First-principles data

Within DFT (PBEsol), Ti3Cu2 (I4/mmm) is found to have a density of states N(E) averaged over approximately EF ± 0.2 eV of 1.071 states/eV per atom, a Hill-averaged shear modulus GH of 56.77 GPa, an isotropic Young's modulus in the Voigt–Reuss–Hill (VRH) scheme of 149.6 GPa, an elastic stiffness constant C11 of 185.8 GPa, an elastic stiffness constant C12 of 108.9 GPa and an elastic stiffness constant C13 of 117.2 GPa.